Calculated properties

When a neutral vacancy on the Te sublattice (next to 3 Cd and 1 Mg) in magnesium cadmium zinc telluride (MgCd3ZnTe5) (Cm, No. 8) (periodic cell with 30 atoms) is calculated with r²SCAN, the average displacement of first-nearest-neighbor atoms away from the defect site is -0.289 angstrom and the maximum host-atom displacement is 0.856 angstrom.